| formula | case | theory | remark | thermodynamic charge-state transition energy (+2/0) measured from the valence band top of 4H-SiC [eV] |
|---|---|---|---|---|
| interstitial C near the SiO2/4H-SiC interfaces on both polar faces (model 3) | interface 1, 4H-SiC(0001) (Si face) against a-SiO2, site 4.9 Å into the SiO2, nearest neighbours 1 O + 1 Si for charge +2 and 1 O + 2 Si for charge -1 | r2SCAN meta-GGA | one site in one model; one charge is only metastable; includes a wider rearrangement of the stack; the defect moves or rebonds away from this site; not converged with the cell's size; its depth differs with its charge; the same calculation in HSE06 missed its lab check | -0.02 |